Computed values

formula, case, functional, remark, result
amorphous InGaZnO_x (In/Ga/Zn molar ratio 10/1/1), "In atom (with a share of the trapped electrons; neighbours O at 2.06, 2.14, 2.15 and 2.45 Å; nearest metal In at 2.85 Å; 2.05 Å from the defect) at an O vacancy (charge 0; the missing O was bonded to 3 In and 1 Zn; nearest metals In at 2.1 Å, In at 2.1 Å, Zn at 2.6 Å, In at 2.9 Å and Zn at 3.7 Å)", LAK ΔSCF on r²SCAN geometries, not checked against measurements; a learned potential made the glass, In 3d XPS binding energy shift vs. the mean over In atoms in the defect-free film -0.30 eV
amorphous InGaZnO_x (In/Ga/Zn molar ratio 3/1/2), "In atom (neighbours O at 2.04, 2.15, 2.16 and 2.28 Å; H at 1.86 Å; nearest metal Ga at 3.23 Å; 1.86 Å from the defect) at an O vacancy holding two H (charge 0; as two H on metals; the missing O was bonded to 2 In, 1 Ga and 1 Zn; nearest metals In at 2.0 Å, In at 2.2 Å, Ga at 2.3 Å, Zn at 2.8 Å and Ga at 3.3 Å)", HSE06 ΔSCF on r²SCAN geometries, not checked against measurements; a learned potential made the glass; includes a lasting rearrangement of the glass, In 3d XPS binding energy shift vs. the mean over In atoms in the defect-free film 0.13 eV
amorphous In-Ga oxide (In:Ga = 3:1), metal with a share of the trapped electrons at an O vacancy (charge 0), LAK ΔSCF on r²SCAN geometries, not checked against measurements; a learned potential made the glass; most sites may ionize in a larger cell; some sites aren't minima in HSE06; some sites include a lasting rearrangement of the glass, ΔEB(In 3d) relative to the In average in the defect-free film (mean of the 14 sites coordinated to 5 O) -0.33 eV
amorphous InGaZnO_x (In/Ga/Zn molar ratio 5/1/3), "In atom (with a share of the trapped electrons; neighbours O at 2.14, 2.23, 2.23 and 2.32 Å; nearest metal In at 2.97 Å; 1.98 Å from the defect) at an O vacancy holding one H (charge -1; as H on metal; the missing O was bonded to 3 In and 1 Zn; nearest metals In at 1.6 Å, In at 2.0 Å, Zn at 2.1 Å, In at 2.7 Å and In at 3.4 Å)", r²SCAN ΔSCF, "not checked against measurements; a learned potential made the glass; it may ionize in a larger cell; metals trap two of the electrons, and in HSE06 such forms are almost never as stable as charge +1; without the cell's charged background, about 0.2 eV higher per unit of positive charge", In 3d XPS binding energy shift vs. the mean over In atoms in the defect-free film -0.08 eV
amorphous In-Ga-Zn oxide (In:Ga:Zn = 1:3:2), "In atom (with a share of the trapped electrons; neighbours O at 2.28, 2.30, 2.31 and 2.40 Å; nearest metal Ga at 2.81 Å; 3.18 Å from the defect) at interstitial H (charge -1; as a hydroxyl; nearest metals Zn at 2.7 Å, Ga at 2.7 Å, Ga at 2.9 Å, In at 2.9 Å and Ga at 3.2 Å)", r²SCAN ΔSCF, "not checked against measurements; a learned potential made the glass; metals trap two of the electrons, and in HSE06 such forms are almost never as stable as charge +1; without the cell's charged background, about 0.2 eV higher per unit of positive charge", In 3d XPS binding energy shift vs. the mean over In atoms in the defect-free film -0.34 eV
amorphous In-Ga-O with In:Ga = 1:5, "In atom (with a share of the trapped electrons; neighbours O at 2.10, 2.19, 2.23 and 2.28 Å; nearest metal Ga at 2.62 Å; 4.56 Å from the defect) at interstitial H (charge -1; as a hydroxyl; nearest metals Ga at 2.5 Å, Ga at 2.5 Å, Ga at 2.6 Å, Ga at 2.6 Å and Ga at 3.0 Å)", LAK ΔSCF on r²SCAN geometries, "not checked against measurements; a learned potential made the glass; metals trap two of the electrons, and in HSE06 such forms are almost never as stable as charge +1; without the cell's charged background, about 0.2 eV higher per unit of positive charge", In 3d XPS binding energy shift vs. the mean over In atoms in the defect-free film -0.80 eV
amorphous InGaZnO_x (In/Ga/Zn molar ratio 1/2/1), "In atom (with a share of the trapped electrons; neighbours O at 2.10, 2.19, 2.25 and 2.30 Å; nearest metal Ga at 2.67 Å; 1.52 Å from the defect) at an O vacancy with one H 3.5 Å away (charge -1; as H on metal; the missing O was bonded to 1 In and 2 Ga; the metals nearest to the vacant site are In at 1.5 Å, Ga at 1.7 Å, In at 2.6 Å, Ga at 2.9 Å and Ga at 3.2 Å)", HSE06 ΔSCF on r²SCAN geometries, "not checked against measurements; a learned potential made the glass; metals trap two of the electrons, and in HSE06 such forms are almost never as stable as charge +1; without the cell's charged background, about 0.2 eV higher per unit of positive charge", In 3d XPS binding energy shift vs. the mean over In atoms in the defect-free film -0.92 eV
gallium(III) nitride, "complex of an O substitutional on N and an In substitutional on Ga (ON–InGa), charge +1, atom: In with 3 N at 2.08 to 2.09 Å and 1 O at 2.17 Å, part of the defect", PBEsol ΔSCF on r²SCAN geometries, "such values missed their lab check, which had only other elements", In 3d binding energy minus that of indium substituting for gallium in charge state 0 0.82 eV
a-SiO2/a-InGaZnO4 stack (model 2), In atom (bonded to 5 O at 1.99 to 2.39 Å; 4.2 Å from the defect's centre; 1.2 Å into the amorphous InGaZnO4 from the interface) at N on O's site with added H (charge +6; 0.2 Å into the amorphous InGaZnO4 from the interface) in a stack, r²SCAN ΔSCF on HSE06 geometries, atoms' shifts narrowly missed their lab check; one small model of the interface; includes a wider rearrangement of the stack; an unsure alignment; a final state kept from drawing electrons into an empty level, In 3d binding energy shift relative to the average inside the defect-free amorphous InGaZnO4 1.44 eV
amorphous InGaZnO_x (In/Ga/Zn molar ratio 3/1/1), "In atom (with a share of the trapped electrons; neighbours O at 2.14, 2.14 and 2.17 Å; nearest metal Ga at 2.65 Å; 1.52 Å from the defect) at an O vacancy (charge 0; the missing O was bonded to 1 In and 2 Ga; nearest metals In at 1.5 Å, Ga at 1.6 Å, Ga at 2.4 Å, Zn at 2.7 Å and In at 3.4 Å)", LAK ΔSCF on r²SCAN geometries, not checked against measurements; a learned potential made the glass, In 3d XPS binding energy shift vs. the mean over In atoms in the defect-free film -0.03 eV
amorphous In-Ga oxide (In:Ga = 2:1), metal with a share of the trapped electrons at an O vacancy holding one H (charge -1; with two electrons trapped on metals), LAK ΔSCF on r²SCAN geometries, "not checked against measurements; a learned potential made the glass; without the cell's charged background, about 0.2 eV higher per unit of positive charge; most sites may ionize in a larger cell; some sites aren't minima in HSE06; some sites include a lasting rearrangement of the glass; most sites are probably less stable than at charge +1", "ΔEB(In 3d) relative to the In average in the defect-free film (minimum of 26 In sites) -0.76 eV; highest indium 3d binding-energy shift among the 26 sites occupied by indium, with that element's mean in the defect-free film taken as zero -0.09 eV; ΔEB(In 3d) relative to the In average in the defect-free film (mean of the 3 sites coordinated to 3 O) -0.54 eV; In 3d XPS binding energy shift from the indium average of the defect-free film, mean of the 3 sites coordinated to 3 O and 1 H -0.19 eV; ΔEB(In 3d) relative to the In average in the defect-free film (mean of the 13 sites coordinated to 4 O) -0.45 eV; ΔEB(In 3d) relative to the In average in the defect-free film (mean of the 4 sites coordinated to 5 O) -0.47 eV"
amorphous InGaZnO_x (In/Ga/Zn molar ratio 3/2/1), "In atom (with a share of the trapped electrons; neighbours O at 2.20, 2.26, 2.28 and 2.36 Å; nearest metal In at 2.95 Å; 1.86 Å from the defect) at an O vacancy holding one H (charge -1; as H on metal; the missing O was bonded to 1 In, 1 Ga and 1 Zn; nearest metals In at 1.9 Å, Ga at 2.0 Å, Zn at 2.4 Å, In at 2.5 Å and Ga at 3.0 Å)", r²SCAN ΔSCF, "not checked against measurements; a learned potential made the glass; it may ionize in a larger cell; metals trap two of the electrons, and in HSE06 such forms are almost never as stable as charge +1; includes a lasting rearrangement of the glass; without the cell's charged background, about 0.2 eV higher per unit of positive charge", In 3d XPS binding energy shift vs. the mean over In atoms in the defect-free film -0.42 eV
amorphous InGaZnO_x (In/Ga/Zn molar ratio 1/4/1), "random atom, pristine", HSE06 ΔSCF on r²SCAN geometries, not checked against measurements; a learned potential made the glass, "In 3d binding energy minus its mean over In atoms in the defect-free film, highest of 16 sites 0.67 eV; 1σ spread of the In 3d core-level binding-energy shift over 16 sites 0.34 eV; ΔEB(In 3d) relative to the In average in the defect-free film (mean of the 6 sites coordinated to 5 O) -0.01 eV; ΔEB(In 3d) relative to the In average in the defect-free film (mean of the 8 sites coordinated to 6 O) -0.10 eV; O 1s XPS binding-energy shift from the element's mean in the defect-free film (64-site average) -0.05 eV; O 1s binding energy minus its mean over O atoms in the defect-free film, lowest of 64 sites -1.01 eV"
amorphous In2O3, "In atom (with a share of the trapped electrons; neighbours O at 2.10, 2.16, 2.16 and 2.58 Å; nearest metal In at 2.75 Å; 3.05 Å from the defect) at interstitial H (charge -1; as a hydroxyl; nearest metals In at 2.6 Å, In at 2.7 Å, In at 2.7 Å, In at 2.9 Å and In at 2.9 Å)", r²SCAN ΔSCF, "not checked against measurements; a learned potential made the glass; metals trap two of the electrons, and in HSE06 such forms are almost never as stable as charge +1; includes a lasting rearrangement of the glass; without the cell's charged background, about 0.2 eV higher per unit of positive charge", In 3d XPS binding energy shift vs. the mean over In atoms in the defect-free film -0.34 eV
amorphous InGaZnO_x (In/Ga/Zn molar ratio 5/1/6), "In atom (with a share of the trapped electrons; neighbours O at 2.10, 2.29 and 2.31 Å; nearest metal In at 3.26 Å; 1.68 Å from the defect) at an O vacancy with one H 3.2 Å away (charge -1; as H on metal; the missing O was bonded to 1 In, 1 Ga and 1 Zn; the metals nearest to the vacant site are In at 1.7 Å, In at 2.0 Å, In at 2.3 Å, Zn at 2.3 Å and Zn at 3.7 Å)", HSE06 ΔSCF on r²SCAN geometries, "not checked against measurements; a learned potential made the glass; the structure isn't a minimum in HSE06; metals trap two of the electrons, and in HSE06 such forms are almost never as stable as charge +1; without the cell's charged background, about 0.2 eV higher per unit of positive charge", In 3d XPS binding energy shift vs. the mean over In atoms in the defect-free film -0.33 eV
amorphous In-Ga oxide (In:Ga = 1:1), "In atom (neighbours O at 2.08, 2.15, 2.16, 2.22 and 2.44 Å; H at 1.82 Å; nearest metal Ga at 3.03 Å; 1.82 Å from the defect) at an O vacancy holding one H (charge -1; as H on metal; the missing O was bonded to 3 In and 1 Ga; nearest metals In at 1.6 Å, Ga at 1.7 Å, In at 2.4 Å, In at 2.4 Å and Ga at 3.6 Å)", HSE06 ΔSCF on r²SCAN geometries, "not checked against measurements; a learned potential made the glass; metals trap two of the electrons, and in HSE06 such forms are almost never as stable as charge +1; without the cell's charged background, about 0.2 eV higher per unit of positive charge", In 3d XPS binding energy shift vs. the mean over In atoms in the defect-free film -0.03 eV
amorphous InGaZnO_x (In/Ga/Zn molar ratio 2/3/1), "In atom (neighbours O at 2.05, 2.05, 2.14, 2.27 and 2.50 Å; nearest metal Ga at 3.12 Å; 2.28 Å from the defect) at an O vacancy (charge +2; the missing O was bonded to 2 In, 1 Ga and 1 Zn; nearest metals In at 2.3 Å, In at 2.6 Å, Zn at 2.7 Å, Ga at 2.7 Å and In at 3.4 Å)", HSE06 ΔSCF on r²SCAN geometries, "not checked against measurements; a learned potential made the glass; without the cell's charged background, about 0.2 eV higher per unit of positive charge", In 3d XPS binding energy shift vs. the mean over In atoms in the defect-free film 1.02 eV
amorphous InGaZnO_x (In/Ga/Zn molar ratio 2/1/1), "random atom, pristine", r²SCAN ΔSCF, not checked against measurements; a learned potential made the glass, "In 3d XPS binding-energy shift from the element's mean in the defect-free film (16-site average) -0.04 eV; In 3d binding energy minus its mean over In atoms in the defect-free film, lowest of 16 sites -0.61 eV; In 3d binding energy minus its mean over In atoms in the defect-free film, highest of 16 sites 0.73 eV; 1σ spread of the In 3d core-level binding-energy shift over 16 sites 0.31 eV; ΔEB(In 3d) relative to the In average in the defect-free film (mean of the 7 sites coordinated to 5 O) 0.08 eV; ΔEB(In 3d) relative to the In average in the defect-free film (mean of the 9 sites coordinated to 6 O) -0.13 eV"
amorphous In-Zn-O with In:Zn = 2:1, metal with a share of the trapped electrons at an O vacancy holding one H (charge -1; with two electrons trapped on metals), HSE06 ΔSCF on r²SCAN geometries, "not checked against measurements; a learned potential made the glass; without the cell's charged background, about 0.2 eV higher per unit of positive charge; most sites may ionize in a larger cell; some sites aren't minima in HSE06; some sites include a lasting rearrangement of the glass; most sites are probably less stable than at charge +1", "In 3d core-level shift (CLS) averaged over 32 In sites and referenced to the mean In binding energy in the defect-free film -0.35 eV; ΔEB(In 3d) relative to the In average in the defect-free film (minimum of 32 In sites) -0.81 eV; highest indium 3d binding-energy shift among the 32 sites occupied by indium, with that element's mean in the defect-free film taken as zero 0.16 eV; ΔEB(In 3d) relative to the In average in the defect-free film (mean of the 5 sites coordinated to 3 O) -0.41 eV; In 3d XPS binding energy shift from the indium average of the defect-free film, mean of the 8 sites coordinated to 3 O and 1 H -0.21 eV; ΔEB(In 3d) relative to the In average in the defect-free film (mean of the 16 sites coordinated to 4 O) -0.34 eV"
amorphous HfO2 on an amorphous In2O3 substrate, In atom (bonded to 6 O at 2.09 to 2.21 Å; 3.2 Å from the defect's centre; 2.2 Å into the amorphous In2O3 from the interface) at an In vacancy with added 3 H (charge +2; 3.5 Å into the amorphous In2O3 from the interface) in a stack, HSE06 ΔSCF, atoms' shifts narrowly missed their lab check; one small model of the interface; includes a wider rearrangement of the stack, In 3d core-level shift relative to the same atom in the defect-free structure 0.40 eV
amorphous In-Zn-O with In:Zn = 1:5, "In atom (with a share of the trapped electrons; neighbours O at 2.15, 2.22, 2.25 and 2.49 Å; nearest metal Zn at 2.61 Å; 2.44 Å from the defect) at an O vacancy holding one H (charge -1; as H on metal; the missing O was bonded to 2 In and 2 Zn; nearest metals Zn at 1.8 Å, In at 2.3 Å, In at 2.4 Å, Zn at 2.7 Å and Zn at 3.6 Å)", r²SCAN ΔSCF, "not checked against measurements; a learned potential made the glass; it may ionize in a larger cell; metals trap two of the electrons, and in HSE06 such forms are almost never as stable as charge +1; without the cell's charged background, about 0.2 eV higher per unit of positive charge", In 3d XPS binding energy shift vs. the mean over In atoms in the defect-free film -0.53 eV
amorphous In-Ga-O with In:Ga = 1:2, "In atom (with a share of the trapped electrons; neighbours O at 2.11, 2.13, 2.15, 2.56 and 2.64 Å; nearest metal Ga at 2.71 Å; 1.66 Å from the defect) at an O vacancy (charge 0; the missing O was bonded to 1 In and 2 Ga; nearest metals Ga at 1.6 Å, In at 1.7 Å, Ga at 1.9 Å, Ga at 3.0 Å and Ga at 3.4 Å)", LAK ΔSCF on r²SCAN geometries, not checked against measurements; a learned potential made the glass, In 3d XPS binding energy shift vs. the mean over In atoms in the defect-free film -0.03 eV
glassy InGaZnO4, "In atom (with a share of the trapped electrons; neighbours O at 2.10, 2.21, 2.34 and 2.41 Å; nearest metal In at 2.98 Å; 2.09 Å from the defect) at an O vacancy with one H 4.1 Å away (charge -1; as H on metal; the missing O was bonded to 2 Ga and 1 Zn; the metals nearest to the vacant site are In at 2.0 Å, In at 2.1 Å, In at 2.4 Å, Ga at 2.8 Å and Ga at 3.5 Å)", HSE06 ΔSCF on r²SCAN geometries, "not checked against measurements; a learned potential made the glass; it may ionize in a larger cell; metals trap two of the electrons, and in HSE06 such forms are almost never as stable as charge +1; without the cell's charged background, about 0.2 eV higher per unit of positive charge", In 3d XPS binding energy shift vs. the mean over In atoms in the defect-free film -0.94 eV
amorphous In-Ga-Zn oxide (In:Ga:Zn = 4:1:1), "In atom (with a share of the trapped electrons; neighbours O at 2.08, 2.09, 2.15 and 2.22 Å; nearest metal In at 3.08 Å; 2.03 Å from the defect) at an O vacancy (charge 0; the missing O was bonded to 4 In; nearest metals In at 1.8 Å, In at 2.0 Å, In at 2.4 Å, In at 2.7 Å and In at 3.6 Å)", HSE06 ΔSCF on r²SCAN geometries, not checked against measurements; a learned potential made the glass; it may ionize in a larger cell, In 3d XPS binding energy shift vs. the mean over In atoms in the defect-free film -0.32 eV